DFT-r2SCAN run on orthorhombic Bi2Pt3Sn in No. 63 finished: formation enthalpy = -0.37 eV atom⁻¹
DFT-r2SCAN run on triclinic Bi16CrO56Sn15 in No. 2 finished: formation enthalpy = -1.62 eV atom⁻¹
DFT-PBEsol run on Zr6Cu7Zn16 in Fm-3m finished: formation enthalpy = -0.27 eV atom⁻¹
r²SCAN+rVV10 run on monoclinic Cd3Hg8RhS4Te8 in No. 8 finished: formation enthalpy = -0.24 eV atom⁻¹